{"compound": "Yb2Al2O5", "space_group": "Pnma", "method": "DFT-r2SCAN", "bulk modulus [GPa]": 155}
{"compound": "BiZrO4", "space_group": "P-1", "method": "DFT-r2SCAN", "bulk modulus [GPa]": 116}